Calculated properties

## HfMoN2 [P-6m2]
AM05 results
density of states within about 0.2 eV of the Fermi energy: 0.436 states/eV per atom
Fermi velocity averaged over the Fermi surface: 4.631 10⁵ m/s

## titanium, (0001) surface slab, ≈9 Å thick, Ti → Nb substitution at the outermost Ti sites
WC results
density of states within about 0.2 eV of the Fermi energy: 1.743 states/eV per atom

## Mn2Au5 [C2/m]
PBEsol results
density of states within about 0.2 eV of the Fermi energy: 0.345 states/eV per atom
spin polarisation in the vicinity of the Fermi level: -13.44 %
highest spin moment of any atom: 3.809 Bohr magnetons

## PdAu [R-3m], (11-20) slab, thickness t = 4.3 Å
PBE results
density of states within about 0.2 eV of the Fermi energy: 1.119 states/eV per atom